Crystal & Space group & Method & Volume [Å³/atom] \\
\hline
Ni3Co & R-3m, #166 & HISS & 12.4 \\